{"compound": "BCl3 adsorbed on hydroxylated monoclinic HfO2(-111), with 2.3 terminal OH, 2.3 bridging OH and 2.3 H2O per nm²", "system": "undissociated, 0.76 molecules/nm²", "method": "r2SCAN+rVV10", "remark": "partly dissociated, with a bond stretched by over 18%; a bond of the surface opens", "net Bader charge on the adsorbate [e]": 0.04, "vacuum level shift on adsorption [eV]": 0.45}
{"compound": "the reaction Mo((CH3)3CN)2(N(CH3)2)2* → Mo(CH3C(CH2)(CH3)N)((CH3)3CN)(N(CH3)2)2* + H* on Mo(110) precovered with 3.4 C2H5 per nm²", "system": "1.75 nm² cell", "method": "r2SCAN+rVV10//rev-vdW-DF2", "remark": "the same calculation in rev-vdW-DF2 missed its lab check on clean surfaces' barriers; the layer rearranges into a higher form than its reference, and a lower one may exist", "activation barrier from the adsorbed reactant [eV]": 0.75, "energy of the transition state relative to the gas-phase reactant [eV]": -2.10, "energy of the transition state less that on the clean surface, both relative to the gas [eV]": 2.38}
{"compound": "amorphous InZnO_x (In/Zn = 1/5)", "system": "O atom (bonded to 1 In and 3 Zn at 1.90 to 2.22 Å), pristine structure from quench run 1", "method": "DFT-r2SCAN", "remark": "such values missed their lab check; a learned potential made the glass; the sign means little, as η is near 1", "quadrupole coupling C_Q of ¹⁷O [MHz]": 2.92, "field-gradient asymmetry η": 0.95}
{"compound": "low quartz (silicon(IV) oxide)", "system": "fluorine incorporated on the oxygen sublattice (F_O), ground-state configuration in each charge state", "method": "DFT-HSE06", "remark": "not checked against measurements", "change in formation energy at a hydrostatic volume change of -1.5% (charge +1, Fermi level at the valence band top) [meV]": -9, "change in formation energy at a hydrostatic volume change of +1.5% (charge +1, Fermi level at the valence band top) [meV]": 12, "change in formation energy at -2% biaxial strain in the (001) plane (charge +1, Fermi level at the valence band top) [meV]": -36, "change in formation energy at +2% biaxial strain in the (001) plane (charge +1, Fermi level at the valence band top) [meV]": 52, "change in formation energy at -1% strain under uniaxial stress along [100] in the most favourable orientation (charge +1, Fermi level at the valence band top) [meV]": -15, "change in formation energy at +1% strain under uniaxial stress along [100] in the most favourable orientation (charge +1, Fermi level at the valence band top) [meV]": 17}